Computed values

formula & space group & system & functional & remark & result \\
\hline
Zr2IrP & P21/m & - & rev-vdW-DF2 & - & DOS near E_F (about ±0.2 eV) 0.723 states/eV per atom \\
MgYAuAg & - & thin (110)-oriented layer, approximately 7 Å thick & hybrid DFT (HSE06) & - & DOS near E_F (about ±0.2 eV) 0.512 states/eV per atom \\
Hf2ZrCoCu2Al3 & Amm2 & - & DFT (PBEsol) & - & DOS near E_F (about ±0.2 eV) 0.724 states/eV per atom; shear modulus (VRH average) 72.76 GPa; VRH Young's modulus 186.7 GPa; VRH Poisson's ratio 0.283; longitudinal wave velocity of the polycrystalline aggregate 5.349 km s⁻¹; polycrystalline transverse sound velocity 2.942 km s⁻¹ \\
Mg2CoSn & P63/mmc & (11-20) surface, 8.8 Å film & hybrid DFT (HSE06) & - & DOS near E_F (about ±0.2 eV) 0.476 states/eV per atom \\
tetragonal Au8Al(101) & I4/mmm & d_slab = 3.6 Å & DFT (r2SCAN) & doubtful & DOS near E_F (about ±0.2 eV) 0.374 states/eV per atom \\
orthorhombic SrCaAuZn(010) & Amm2 & d_slab = 8.6 Å & DFT (PBEsol) & - & DOS near E_F (about ±0.2 eV) 0.666 states/eV per atom \\
orthorhombic V5Ru6Zn(010) & Cmmm & d_slab = 18.9 Å & hybrid DFT (HSE06) & - & DOS near E_F (about ±0.2 eV) 0.636 states/eV per atom \\
rhombohedral Zr2Ti2CN3(11-20) & R3m & d_slab = 7.8 Å & MGGAC & - & DOS near E_F (about ±0.2 eV) 0.394 states/eV per atom \\
orthorhombic La3Pd3Ge(010) & Imm2 & d_slab = 6.5 Å & DFT (PBEsol) & - & DOS near E_F (about ±0.2 eV) 0.710 states/eV per atom \\
rhombohedral Ti3CoS6(11-20) & R-3 & d_slab = 11.5 Å & DFT (r2SCAN) & - & DOS near E_F (about ±0.2 eV) 0.514 states/eV per atom \\
monoclinic Au3Ag4 & C2/m & - & hybrid DFT (HSE06) & - & DOS near E_F (about ±0.2 eV) 0.210 states/eV per atom \\
tetragonal MgHfBi(100) & P4/nmm & d_slab = 6.5 Å & vdW-DF3-opt1 & - & DOS near E_F (about ±0.2 eV) 0.717 states/eV per atom \\